Calculated properties

[r2SCAN+rVV10] NaGaThCl6 in P42nm: ab-plane hole mass = 1.9 m0